Q: What does HSE06 ΔSCF on r2SCAN+rVV10 geometries give for a Hf atom (bonded to 4 N, and to O of the surface) of intact adsorbed Hf(NMe2)4 on amorphous HfO2 with 6.7 OH per nm² (coverage 0.84 per nm²) (remark: its lab check passed, but had no case like this; one small patch, and a learned potential made the glass; its calibration, in a metal, may not carry over; at best metastable, as a reacted form is lower; a bond of the surface opens; less sure for a transition metal in a compound)?
A: The core-level Hf 4f7/2 binding energy (from the vacuum level of the adsorbate-free surface, calibrated to one measured line) is 20.11 eV.